DFT results

We ran vdW-DF2 on Pd_Sn in cubic tin telluride (1 in every 16 substituted) and found that its calculated E_gap (HOMO-LUMO) is 0.000 eV.